Calculated properties

When L10 InMg is calculated with r2SCAN, the shear modulus is 20 GPa and the Young's modulus is 52 GPa.
When Ca3SbBO3 (P63/mmc) is calculated with r2SCAN, the shear modulus is 46 GPa and the Young's modulus is 112 GPa.
We ran r2SCAN+rVV10 on GaPSe₂S₂ (#5) and found that its shear modulus is 18 GPa and its Young's modulus is 45 GPa.
We ran r2SCAN+U+rVV10 on MoBeOF₄ (#85) and found that its shear modulus is 48.9 GPa and its Young's modulus is 117 GPa.
We ran r2SCAN on Ti₂GeN (#194) and found that its shear modulus is 93 GPa and its Young's modulus is 239 GPa.
When CaGe₂S₂ (#164) is calculated with r2SCAN+rVV10, the shear modulus is 31 GPa and the Young's modulus is 79 GPa.
We ran r2SCAN on RuFeSi₃ (#14) and found that its shear modulus is 134 GPa and its Young's modulus is 331 GPa.
We ran r2SCAN on RuV₁₁Si₄ (#121) and found that its shear modulus is 114 GPa and its Young's modulus is 291 GPa.
When (PH₄)Cl·3HF (#1) is calculated with r2SCAN+rVV10, the shear modulus is 6 GPa and the Young's modulus is 15 GPa.
When Al₃LiSb₂Te₂ (#115) is calculated with r2SCAN+rVV10, the shear modulus is 21 GPa and the Young's modulus is 53 GPa.
When Bi₂Au₂Ba (#139) is calculated with r2SCAN+rVV10, the shear modulus is 14 GPa and the Young's modulus is 40 GPa.
When Sc₂GeSe₄ (#166) is calculated with r2SCAN+D4, the shear modulus is 22 GPa and the Young's modulus is 54 GPa.
When CuMgSi (#194) is calculated with r2SCAN, the shear modulus is 44 GPa and the Young's modulus is 113 GPa.
We ran r2SCAN on NbTa₂Ti₄Al₃O₂₀ (#30) and found that its shear modulus is 94 GPa and its Young's modulus is 249 GPa.
We ran r2SCAN on Pd₄Ac₃ (#148) and found that its shear modulus is 17 GPa and its Young's modulus is 47 GPa.
When Ni₂CsP₂ (#139) is calculated with r2SCAN, the shear modulus is 29 GPa and the Young's modulus is 72 GPa.